hexagonal Na3Sb
functional: r2SCAN meta-GGA
calculated energy band gap: 0.99 eV
experiment: band gap = 1.1 eV (hexagonal, Na3As type, n-type)

Ge2SeTe (P21/m), sheet, 1 layer
functional: PBE0@PBE
calculated energy band gap: 1.50 eV

Al5GaN6, (10-10) film, film thickness ca. 9 Å, Miller–Bravais indices {11-20} in the hexagonal parent, B substitution at the outermost Al positions
functional: GGA-PBEsol
calculated energy band gap: 3.22 eV

Si4H, sheet
functional: r2SCAN meta-GGA
calculated energy band gap: 1.18 eV